Calculated properties

| crystal | case | functional | remark | result |
|---|---|---|---|---|
| regular Al–O bond near the interface between amorphous In3GaZn2O8 and amorphous Al2O3 on top of it | 0.0 Å into the amorphous Al2O3 from interface 1, total charge 0, reaction: among the atoms of Al-O + H2, a step that breaks In-O, In-O, Zn-O, O-Al, O-Al, Al-O and H-H and forms Ga-H, Ga-O, In-H, Zn-O, Zn-O, O-Al, O-H and Al-O | HSE06 | one path at one site in one model; may include a change elsewhere in the stack; not checked against measurements | initial-state energy, E_IS, with the lone neutral site and H2 in the gas phase as the energy zero 0.76 eV; final-state energy relative to the isolated neutral site and gas-phase H2 1.12 eV |
| regular Si–O bond near the interface between amorphous InGaZnO4 and amorphous SiO2 on top of it | 0.4 Å into the amorphous InGaZnO4 from interface 1, total charge 0, reaction: Si-O + H2 → Si-H + H-O | r²SCAN | one path at one site in one model; not checked against measurements | initial-state energy, E_IS, with the lone neutral site and H2 in the gas phase as the energy zero 1.00 eV; transition-state energy, E_TS, with the bare neutral site and H2 in the gas phase as the energy zero 2.74 eV; final-state energy relative to the isolated neutral site and gas-phase H2 0.93 eV |
| near-interfacial V_O in an amorphous Al2O3/InGa3Zn2O8 bilayer, both layers amorphous | 1.2 Å into the amorphous Al2O3 from interface 1, total charge 0, reaction: the O vacancy + H2 → 2 H on its cations | r²SCAN | one path at one site in one model; not checked against measurements | initial-state energy, E_IS, with the lone neutral site and H2 in the gas phase as the energy zero 0.67 eV; transition-state energy, E_TS, with the bare neutral site and H2 in the gas phase as the energy zero 1.21 eV |
| an O vacancy near the interface of amorphous Al2O3 on amorphous InGaZn4O7 | 6.7 Å into the amorphous InGaZn4O7 from interface 2, total charge 0, reaction: the O vacancy + H2 → 2 H on its cations | HSE06 | one path at one site in one model; not checked against measurements | initial-state energy, E_IS, with the lone neutral site and H2 in the gas phase as the energy zero 0.76 eV; transition-state energy, E_TS, with the bare neutral site and H2 in the gas phase as the energy zero 1.58 eV |
| near-interfacial V_O in an amorphous Al2O3/InGaZnO4 bilayer, both layers amorphous | 1.4 Å into the amorphous Al2O3 from interface 2, total charge 0, reaction: the O vacancy + H2 → 2 H on its cations | HSE06 | one path at one site in one model; not checked against measurements | initial-state energy, E_IS, with the lone neutral site and H2 in the gas phase as the energy zero 0.35 eV; transition-state energy, E_TS, with the bare neutral site and H2 in the gas phase as the energy zero 1.71 eV; final-state energy relative to the isolated neutral site and gas-phase H2 -0.32 eV |